First-principles data

1. 4H-silicon carbide, C-Al pair (C_{Si}–Al_{Si}), 4H polytype, charge -1, C1 symmetry: HSE06 at r2SCAN's lattice average C–C bond length over 3 bonds to the defect C 1.653 angstrom
2. carbon in No. 227, C-C pair (C_{i}–C_{i}), charge +1, C2h symmetry: RPBE at r2SCAN's lattice (remark: the defect has a further local mode, which wasn't calculated) mean distance from C to 3 C neighbours (for the other of the defect's two C) 1.339 Å, mean distance from C to 3 C neighbours (for one of the defect's two C) 1.339 Å